First-principles data

| compound | space group | case | method | remark | result |
|---|---|---|---|---|---|
| Sr2PtIrO6 | C2/m, No. 12 | (100) surface plane, Sr-terminated, with O beneath, from the bulk band edges | HSE06 | The ionisation energy lies outside the usual range, so it may be wrong | ionization potential (IP) 1.62 eV |
| SrZn2(AsO4)2 | P21/c | Tm on Sr's site, in the growth that favours it most | r²SCAN with HSE06 band edges | - | energy of defect formation with the Fermi level at the gap centre 1.17 eV |
| Hf6Pd7Ga16 | Fm-3m, No. 225 | neutral point defect V_{Pd}, 4a position, fractional coordinates 0, 0, 0, palladium-rich environment | r2SCAN | - | formation energy without structural relaxation 1.81 eV; ΔM_tot 0.0 μB |
| α-quartz silica | P3221, No. 154 | B_{Si}-Na_{i} associate | HSE06 | - | defect magnetic moment μ in the q = +1 state 1 μB; defect magnetic moment μ in the q = 0 state 0 μB |
| Pd5ZnSe | P4/mmm, No. 123 | neutral point defect V_{Se}, Se-rich conditions | r2SCAN | - | formation energy without structural relaxation 2.98 eV; ΔM_tot 0.0 μB |
| Li2CdSnS4 | Pmn21, No. 31 | point defect N_{S}, under growth conditions most conducive to the defect, on the 2a site at (0, 0.68, 0.63) | r²SCAN with HSE06 band edges | - | E_form at the VBM (q = +3) 2.41 eV; E_form at the VBM (q = +2) 2.58 eV; E_form at the VBM (q = 0) 3.45 eV; E_form at the VBM (q = -1) 4.85 eV |
| BaMg2O3 | Immm, No. 71 | (101) surface plane, terminated by half a plane of Ba, with O beneath, from the bulk band edges | HSE06 | - | ionization potential (IP) 3.90 eV |
| CaBi6V4O20 | P-1, No. 2 | point defect Bi_{Ca} | DD-RSH-CAM | further charges may be stable | (0/+) thermodynamic transition level above the valence band edge 2.50 eV; (0/+) thermodynamic transition level below the conduction band edge 2.45 eV |
| SrAu2P4 | Fddd, No. 70 | (013) surface plane, terminated by half a plane of SrAu2, with P beneath, from the bulk band edges | r2SCAN | - | electron affinity χ 3.87 eV |
| Mn3CoB4 | Pm, No. 6 | (012) surface plane, terminated by 2 B, with MnCo beneath | r2SCAN | - | work function φ 5.00 eV |
| Ba3VO5 | I4/mcm, No. 140 | (110) surface plane, Ba-terminated, with Ba2O2 beneath, from the bulk band edges | r²SCAN+U | - | electron affinity χ 2.42 eV |
| hafnon (hafnium silicate) | - | La_{Hf}-La_{Hf} associate | HSE06 | - | association energy (> 0 is attractive) for La_{Hf}^{0} + La_{Hf}^{+} -> (La_{Hf}-La_{Hf})^{+} -0.03 eV; association energy (> 0 is attractive) for La_{Hf}^{0} + La_{Hf}^{0} -> (La_{Hf}-La_{Hf})^{0} 0.00 eV; association energy (> 0 is attractive) for La_{Hf}^{-} + La_{Hf}^{0} -> (La_{Hf}-La_{Hf})^{-} 0.03 eV; association energy (> 0 is attractive) for La_{Hf}^{-} + La_{Hf}^{-} -> (La_{Hf}-La_{Hf})^{2-} -0.27 eV |